Calculated properties

Ag2Er6In (Immm, no. 71) / DFT (r2SCAN) (remark: 4f levels left out) / theoretical band gap 0.00 eV